Calculated properties

CePd₂In (space group P6₃/mmc), Ag on the In site, sublattice concentration 1/8 / SOGGA (remark: doubtful: it includes the strain energy of another functional's geometry) / substitution energy: 1.03 eV
Si₂GeSn (space group R3̄m), Sb on the Si site (next to 3 Ge and 1 Sn), sublattice concentration 1/16 / MS-B86bl (remark: doubtful: it includes the strain energy of another functional's geometry) / substitution energy: 0.49 eV
NbNiTe₅ (space group P2₁/m), Zn on the Ni site, sublattice concentration 1/4 / GGA-PBEsol (remark: doubtful: it includes the strain energy of another functional's geometry) / substitution energy: 0.36 eV
Sr₃HfGe₂O₉ (space group P3̄m1), P on the O site (next to 1 Ge and 1 Hf), sublattice concentration 1/27 / r²SCAN / substitution energy: 8.04 eV
AlPS3Se (space group P1), As substituting for S (site 2 of 3), 1 in 18 / HSE / substitution energy: 1.89 eV
TiCoPdGa (space group F4̄3m), In on the Ga site, sublattice concentration 1/8 / PET-OMat-S (machine-learned potential) / substitution energy: 0.71 eV
alpha-SnS (space group Pnma), Re substituting for Sn, 1 in 16 / GGA-PBEsol / substitution energy: 3.31 eV
Sc4RuIr3 (space group I4/mmm), Hf substituting for Sc, 1 in 16 / r²SCAN / substitution energy: -0.31 eV
MgCN₂ (space group P6₃/mmc), Au on the Mg site, sublattice concentration 1/18 / GGA-PBEsol / substitution energy: 5.94 eV
SrCoRuGe₂ (space group I4̄m2), Ir on the Co site, sublattice concentration 1/5 / HSE / substitution energy: -1.62 eV
BaPbHf₂O₆ (space group Amm2), In on the Hf site, sublattice concentration 1/6 / GGA-PBEsol / substitution energy: 7.74 eV
HfZr₄C₂N₃ (space group I4mm), Ta on the Zr site (site 3 of 4), sublattice concentration 1/20 / BEEF-vdW (remark: doubtful: it includes the strain energy of another functional's geometry) / substitution energy: 0.62 eV